Computed values

PET-OMat-S (machine-learned potential) gives CS2Sc4Se (I4/mmm) (remark: doubtful: the cell and its end members may not have kept one structure) an excess enthalpy over a mechanical mixture of I4/mmm Sc4CS3 and I4/mmm Sc4CSe3 of 4.679 meV atom⁻¹.